Calculated properties

amorphous SiCN:H dielectric whose H atomic fraction is 39% (represented by Si36N22C28H54), reaction Si-CH3 + HCl → Si-Cl + CH4 of one molecule with one Si-CH3 bond, at one 1.86 Å bond picked as typical, with the attacked Si bonded to 2 N and 2 C, and the leaving C to 3 H and 1 Si at angles of 110°, 110° and 113° to the bond
functional: PBE0-D3(BJ) on r2SCAN+rVV10 geometries
remark: the glass is a bond-switching model
calculated Γ-point band gap of the cell before the molecule is introduced: 5.67 eV
calculated zone-centre energy gap of the cell before the neighbouring molecule reacts: 5.64 eV
calculated Γ-point band gap of the product supercell: 5.65 eV

non-crystalline SiBCN with 8 atom % H (represented by Si28B24N54C8H10), reaction B-N + H2O → B-OH + H-N of one molecule with one B-N bond, at one 1.45 Å bond picked for a low transition state, with the attacked B bonded to 3 N, and the leaving N to 1 H and 2 B at angles of 104° and 118° to the bond
functional: r2SCAN+rVV10
remark: the glass is a bond-switching model; this glass's gap and easiest reactions may be those of defects
calculated Γ-point band gap of the cell before the molecule is introduced: 2.67 eV
calculated zone-centre energy gap of the cell before the neighbouring molecule reacts: 2.98 eV

organosilicate glass (SiCOH) with CH3/Si = 2/3 (Si27C18O45H54 model), reaction Si-CH3 + NH3 → Si-NH2 + CH4 of one molecule with one Si-CH3 bond, at one 1.83 Å bond picked for a low transition state, with the attacked Si bonded to 3 O and 1 C, and the leaving C to 3 H and 1 Si at angles of 110°, 110° and 113° to the bond
functional: PBE0-D3(BJ) on r2SCAN+rVV10 geometries
remark: the glass is a bond-switching model
calculated Γ-point band gap of the cell before the molecule is introduced: 7.91 eV
calculated zone-centre energy gap of the cell before the neighbouring molecule reacts: 7.09 eV
calculated Γ-point band gap of the cell at the transition state: 5.59 eV
calculated Γ-point band gap of the product supercell: 6.90 eV

amorphous MgSiO3, reaction Si-O + NH3 → Si-NH2 + H-O of one molecule with one Si-O bond, at one 1.65 Å bond picked for a low transition state, with the attacked Si bonded to 4 O, and the leaving O to 1 Si and 2 Mg at angles of 93° and 113° to the bond
functional: r2SCAN+rVV10
remark: a learned potential made the glass; the highest of 2 saddles
calculated Γ-point band gap of the cell at the transition state: 4.37 eV

non-crystalline Si2N2O, reaction Si-O + HBr → Si-Br + H-O of one molecule with one Si-O bond, at one 1.63 Å bond picked as typical, with the attacked Si bonded to 2 O and 2 N, and the leaving O to 2 Si at an angle of 135° to the bond
functional: PBE0-D3(BJ) on r2SCAN+rVV10 geometries
remark: a learned potential made the glass
calculated Γ-point band gap of the cell before the molecule is introduced: 5.38 eV
calculated zone-centre energy gap of the cell before the neighbouring molecule reacts: 5.12 eV
calculated Γ-point band gap of the product supercell: 5.40 eV

H-free amorphous silicon oxycarbide with 9 at.% C (Si42C10O64 model), reaction Si-O + H2O → Si-OH + H-O of one molecule with one Si-O bond, at one 1.63 Å bond picked as typical, with the attacked Si bonded to 4 O, and the leaving O to 2 Si at an angle of 134° to the bond
functional: PBE0-D3(BJ) on r2SCAN+rVV10 geometries
remark: the glass is a bond-switching model; the attacked bond doesn't fully break
calculated Γ-point band gap of the cell at the transition state: 7.19 eV
calculated Γ-point band gap of the product supercell: 7.22 eV

non-crystalline ZrO2, reaction Zr-O + H2O → Zr-OH + H-O of one molecule with one Zr-O bond, at one 1.99 Å bond picked for a low transition state, with the attacked Zr bonded to 6 O, and the leaving O to 2 Zr at an angle of 119° to the bond
functional: PBE0-D3(BJ) on r2SCAN+rVV10 geometries
remark: a learned potential made the glass
calculated Γ-point band gap of the cell before the molecule is introduced: 6.01 eV
calculated zone-centre energy gap of the cell before the neighbouring molecule reacts: 5.80 eV

non-crystalline SiOCN with 11 atom % H (represented by Si40O40N18C10H14), reaction Si-N + HF → Si-F + H-N of one molecule with one Si-N bond, at one 1.72 Å bond picked as typical, with the attacked Si bonded to 2 O and 2 N, and the leaving N to 3 Si at angles of 118° and 118° to the bond
functional: PBE0-D3(BJ) on r2SCAN+rVV10 geometries
remark: the glass is a bond-switching model
calculated Γ-point band gap of the cell before the molecule is introduced: 6.04 eV
calculated zone-centre energy gap of the cell before the neighbouring molecule reacts: 6.03 eV

non-crystalline Sc2O3, reaction Sc-O + H2O → Sc-OH + H-O of one molecule with one Sc-O bond, at one 2.02 Å bond picked for a low transition state, with the attacked Sc bonded to 6 O, and the leaving O to 3 Sc at angles of 98° and 123° to the bond
functional: PBE0-D3(BJ) on r2SCAN+rVV10 geometries
remark: a learned potential made the glass
calculated Γ-point band gap of the cell before the molecule is introduced: 6.41 eV
calculated zone-centre energy gap of the cell before the neighbouring molecule reacts: 6.29 eV

non-crystalline HfO2, reaction Hf-O + H2 → Hf-H + H-O of one molecule with one Hf-O bond, at one 2.2 Å bond picked as typical, with the attacked Hf bonded to 8 O, and the leaving O to 3 Hf at angles of 103° and 144° to the bond
functional: PBE0-D3(BJ) on r2SCAN+rVV10 geometries
remark: a learned potential made the glass; the attacked bond doesn't fully break; a higher saddle may lie on the way
calculated Γ-point band gap of the cell at the transition state: 5.85 eV

non-crystalline HfAl2O5, reaction Al-O + HF → Al-F + H-O of one molecule with one Al-O bond, at one 1.88 Å bond picked for a low product, with the attacked Al bonded to 6 O, and the leaving O to 3 Al at angles of 89° and 120° to the bond
functional: PBE0-D3(BJ) on r2SCAN+rVV10 geometries
remark: a learned potential made the glass
calculated Γ-point band gap of the cell before the molecule is introduced: 6.58 eV

non-crystalline Al2O3, reaction Al-O + CH3OH → Al-OCH3 + H-O of one molecule with one Al-O bond, at one 1.91 Å bond picked as typical, with the attacked Al bonded to 5 O, and the leaving O to 4 Al at angles of 91°, 92° and 156° to the bond
functional: r2SCAN+rVV10
remark: a learned potential made the glass; the attacked bond doesn't fully break
calculated Γ-point band gap of the cell at the transition state: 4.24 eV
calculated Γ-point band gap of the product supercell: 4.04 eV